Calculated properties

Calculations on Ba2PbNb2O8 in R-3m with PBEsol (remark: doubtful: the cell and its end members may not have kept one structure) yield an energy of mixing from Ba3Nb2O8 and Pb3Nb2O8 in the R-3m structure of 19.22 meV/atom.